First-principles data

Mo(CH2CCH2)Cp(CO)2 adsorbed on Mo(321) was studied in rev-vdW-DF2, where its shortest bond from adsorbate Mo to surface Mo equals 2.83 Å, its shortest bond from adsorbate C to surface Mo equals 2.14 Å, its shortest bond from adsorbate H to surface Mo equals 2.04 Å, its shortest bond from adsorbate O to surface Mo equals 2.15 Å, its longest Mo-C bond length within the adsorbate equals 2.38 Å and its longest C-C bond length within the adsorbate equals 1.50 Å.
Within rev-vdW-DF2, Mo(HN(CH3)2)(N(CH3)2)2(NH2) adsorbed on Mo/N-terminated β-Mo2N(001) is found to have a shortest bond from adsorbate Mo to surface Mo of 2.40 Å, a shortest bond from adsorbate N to surface Mo of 2.13 Å, a longest Mo-N bond length within the adsorbate of 2.31 Å and a longest C-N bond length within the adsorbate of 1.48 Å.